When the ordered In0.5Al0.5Bi(1 1 0) surface (I-42d) (9.3 Å film) is calculated with HSE06, the calculated Eg is 0.9 eV. When a (10-10) thin film of Hf3RhPd2Al3 (about 12 Å thick (on the ordered crystal's own axes), with Pt for the outermost Pd) is calculated with HISS, the calculated Eg is 0.0 eV. We ran PBEsol on Ti2Ag (I4/mmm) and found that its density of states within about 0.4 eV of the Fermi energy is 0.812 states/eV per atom. We ran PBEsol on the Eu2CN2Cl2(1 0 0) surface (C2/m) (9.4 Å film) and found that its mean NN distance is 2.005 Å, its z_max − z_min of the slab's atomic positions is 7.390 Å and its closest atom–atom distance is 1.235 Å. When a gold-for-scandium substitution (8-fold site) in Sc5Ge3 (P6_3/mcm) (1 in 20) is calculated with PBEsol, the substitution energy E_sub is 1.4 eV. We ran HSE03 on NbW4 (C2/m) and found that its calculated Eg is 0.0 eV. When a nanosheet of LaH2I (R-3m) (1 layer) is calculated with HSE06+D3, the calculated Eg is 3.1 eV. When the BaIrPdIn2(1 0 0) surface (P4/nmm) (4.7 Å film) is calculated with vdW-DF2, the calculated Eg is 0.0 eV. When neutral antisite calcium on the gold sublattice in CaAu2Ge2 (I4/mmm) (25-atom cell) is calculated with HSEsol, the density of states within about 0.4 eV of the Fermi energy is 0.249 states/eV per atom. When neutral antisite germanium on the palladium sublattice (5-fold site) in La2Pd3Ge5 (C2/c) (40-atom cell, from the pure elements) is calculated with HSE06 (remark: doubtful: it includes the strain energy of another functional's geometry), the formation energy E_f is 2.2 eV. We ran HSE06 on a neutral Ar interstitial in MgNi2IrO6 (R3) (40-atom cell) (remark: doubtful) and found that its calculated energy separation between the highest filled and lowest empty states is 0.000 eV, its total spin magnetic moment of the cell is 6 μB and its maximum spin magnetic moment on a single atom is 1.574 μB. When a zinc-for-aluminum substitution in Sr2AlNbO6 (strontium aluminum niobate) (Fm-3m) (1 in 4) is calculated with DD-RSH-CAM (remark: doubtful), the total spin magnetic moment of the cell is 1 μB. When the CaPdZn2Ge(1 0 0) surface (Imm2) (6.2 Å film) is calculated with PET-OMAD-S (machine-learned potential) (remark: doubtful: the cell's symmetry or starting geometry may have kept it from a lower structure), the surface energy is 1.0 J m-2. When ordered MgAs1.75P0.25 (P1) is calculated with r²SCAN, the hole effective mass (harmonic mean over directions) is 0.892 m_0, the VRH shear modulus G is 20.27 GPa, the aggregate Young's modulus Y (VRH) is 53.50 GPa, the formation energy referenced to the Pna21 phases of MgP2 and MgAs2 is 7.272 meV atom⁻¹, the Hill-averaged Poisson ratio is 0.320 and the polycrystalline longitudinal elastic wave velocity vl is 4.726 km s⁻¹. We ran RPA@r2SCAN on GaGe3C3N (Pm) and found that its formation enthalpy is 0.1 eV atom⁻¹. We ran rMS-RPBEl on a neutral selenium vacancy defect in In4Sb3Se (I-42m) (32-atom cell, from the pure elements) (remark: doubtful: it includes the strain energy of another functional's geometry) and found that its formation energy E_f is 0.6 eV.